Calculated properties

r2SCAN+D3(BJ) gives AsI3 (R-3) (remark: doubtful) a mean distance to the nearest neighbour of 2.669 Å, a shortest distance from As to its first shell of neighbours of 2.669 Å and a longest distance from As to its first shell of neighbours of 3.211 Å.